First-principles data

r²SCAN+rVV10 with HSE06 band edges predicts that the point defect V_O in C12H12Br2CdN2O2 in P-1 (reservoirs: phases into which the host would decompose) has a defect formation energy at the valence band maximum (q = 0) of 0.23 eV.